Computed values

compound	symmetry	case	functional	remark	result	lab value
Zn4MgO5	R3m, rhombohedral	+0.5% biaxial strain in the (0001) plane	r2SCAN	-	directional harmonic mean hole mass ⟨1/mh*⟩⁻¹ 0.704 mₑ	-
anatase titania	-	+2.4% biaxial strain in the (001) plane, other dimensions held	PBE	-	directional harmonic mean hole mass ⟨1/mh*⟩⁻¹ 1.482 mₑ; E_strain 17.34 meV atom⁻¹; average of the two in-plane principal stresses (tension taken as positive) 9.675 GPa	unstrained TiO2 (anatase, I41/amd): hole mass = 0.8 m_e
aluminium chloride	C2/m, monoclinic	+1.2% biaxial strain in the (001) plane	PBE+D3	-	directional harmonic mean hole mass ⟨1/mh*⟩⁻¹ 1.633 mₑ; E_strain 1.956 meV atom⁻¹; average of the two in-plane principal stresses (tension taken as positive) 1.129 GPa	-
VMg3N3	Cmcm, orthorhombic	-	WC	doubtful	directional harmonic mean hole mass ⟨1/mh*⟩⁻¹ 0.232 mₑ	-